Calculated properties

formula, space group, case, theory, remark, result
atomic P on the Al/Rh-terminated RhAl(110) surface, -, "1.3 P atoms/nm², most stable site", rev-vdW-DF2, -, vibrational frequency of P in the fixed host (lowest of three modes) 90 cm⁻¹; vibrational frequency of P in the fixed host (middle of three modes) 271 cm⁻¹; vibrational frequency of P in the fixed host (highest of three modes) 297 cm⁻¹
the gas-phase dissociative electron attachment e⁻ + CClBr2I → CBr2I + Cl⁻, -, -, CCSD(T)//ωB97X-D3(BJ), not checked against measurements, thermochemical threshold energy at 0 K -0.67 eV
"tetragonal ZrO2:La,Ta (P42/nmc, 12.5% La and 12.5% Ta relative to all cations)", -, "σ = 0, single SQS configuration, Zr24La4Ta4O64", r²SCAN+rVV10, "the tetragonal cell is distorted, and is tetragonal only on average", effective coordination number of La 7.9; mean bond length of La 2.429 Å; effective coordination number of Zr 6.7; mean bond length of Zr 2.158 Å; effective coordination number of Ta 4.8; mean bond length of Ta 1.948 Å
gas-phase ion-pair formation e⁻ + Si(NMe2)(OEt) → Si(OEt)⁺ + NMe2⁻ + e⁻, -, -, CCSD(T)//ωB97X-D3(BJ), not checked against measurements, thermochemical threshold energy at 0 K 9.59 eV
"AlBr3/hydroxylated α-Al2O3(0001), bridging OH density 15.3 nm⁻²", -, "adsorbed without dissociation, 0.73/nm²", HSE06-D3//r²SCAN+rVV10, "not checked against measurements; counts from the monomer, though the vapour can be largely dimers", adsorption energy (negative if bound) -3.26 eV
"Pca2_1 ZrO2:(Al,Y) with 6.25% Al and 6.25% Y on the cation sublattice and 3.12% charge-compensating V_O on the O sublattice", -, "σ = 0, single SQS configuration, Zr28Al2Y2O62", r²SCAN+rVV10, a more distorted form of the stress-free polar phase is lower, effective coordination number of Al 5.3; mean bond length of Al 1.918 Å; effective coordination number of Zr 6.4; mean bond length of Zr 2.133 Å; effective coordination number of Y 6.2; mean bond length of Y 2.251 Å
CuAu-ordered GaAlAs2, #115, "Li_Ga, ordered alloy", r²SCAN, -, "unpaired electrons (charge -1) 1; unpaired electrons (charge -2) 0.0; local moment on the Li atom (charge -1, in its PAW sphere) 0.01 μB"
cubic In3AlAs4, #215, "W_i, ordered alloy", HSE06, a lower state may be missing; this method missed its lab check on levels, zero phonon line (electron capture at charge +3) 0.60 eV; relaxation energy (electron capture at charge +3) 0.38 eV
peroxide defect formed by hole self-trapping (charge state +2) in amorphous In-Ga-Zn-O (In:Ga:Zn = 1:3:6), -, "within a few angstroms of a valence-band-edge oxygen atom, originally with zinc neighbors at 1.93, 2.02, 2.03 and 2.13 Å", DD-PBE0, "a learned potential made the glass; not checked against measurements, and a related check on crystals missed; a single hole may be bound too weakly; one site in one model; includes a lasting rearrangement of the glass; a lower form of another sort isn't counted", effective correlation energy U -0.91 eV
Al3Nb, I4/mmm, "randomly placed Al vacancies, D022 structure, 3.1 per 100 lattice sites, or 4% of the Al sites, atoms at rest, averaged over directions", PBEsol + Kubo-Greenwood, "not checked against measurements; unreliable and perhaps mostly an artifact, as the method gives even the perfect crystal a sizable resistivity; the host has few or slow carriers, so it may be off severalfold", residual resistivity 153 μΩ cm; residual resistivity per defect concentration 49 μΩ cm per % of sites
the reaction Ru(Me-amd)2(CO)2* + H* → Ru(Me-amd)(CO)2* + HMe-amd* on Ru(10-11), -, "HMe-amd: N,N'-dimethylacetamidine, Me-amd: N,N'-dimethylacetamidinate", RPBE//rev-vdW-DF2, "the saddle is only one stage's, and another may be higher; DFT didn't follow the whole path", activation barrier from the separately adsorbed reactants 1.42 eV
O vacancy with added 2 H near the interface of SiO2 on the polar faces of 4H-SiC, -, "a-SiO2, 0.9 Å from interface 1 with the Si-terminated (0001) face of 4H-SiC", HSE06, one site in one model; not checked against measurements, binding energy (positive if bound) relative to 2 free H atoms (charge +1 before and after) 4.62 eV; binding energy (positive if bound) relative to 2 free H atoms (charge 0 before and after) 4.63 eV; binding energy (positive if bound) relative to 2 free H atoms (Fermi level at mid-gap of 4H-SiC) 4.63 eV; binding energy (positive if bound) relative to 2 free H atoms (Fermi level at the CBM of 4H-SiC) 4.63 eV
Au2 cluster on Ti(0001), -, energetically best arrangement flat on the substrate, PBEsol, the program warned about an electronic state; the slab's magnetism may be an artefact, shortest Au-Au distance within the cluster 3.02 Å; shortest distance to a surface Ti atom 2.60 Å; net Hirshfeld spin moment on the cluster 0.0 μB; adhesion energy against the free cluster frozen in this shape (positive if bound) 7.57 eV
freestanding (100)-oriented antipolar Pbca ZrO2 thin film with a thickness of 6 cation layers, -, "indexed with a = 10.1 Å, b = 5.3 Å, c = 5.1 Å, coverage of 4 H2O per 27 Å² on each surface", r²SCAN+rVV10, not checked against measurements, energy relative to the bulk monoclinic (P21/c) phase and free H2O at 0 K -255.0 meV per cation; energy of the crystal that it was cut from relative to the bulk monoclinic (P21/c) phase 21.0 meV per cation
a vacancy of B beside an adatom of H in free-standing monolayer h-BN, -, -, r²SCAN+rVV10, an unsure charge correction; such values missed their lab check, transition level above valence band (-1/-2) 5.24 eV; transition level relative to the vacuum level (-1/-2) -0.80 eV
"layer-ordered Y-substituted AlN (layered hexagonal, no buckling allowed, 8.33 cation% Y in total, all in alternate basal planes)", -, "Al44Y4N48 supercell, cell shape and volume relaxed to zero stress", r²SCAN+rVV10, -, mean Bader charge of Al 2.52 e; mean Bader charge of Y 1.96 e; mean Bader charge of N -2.47 e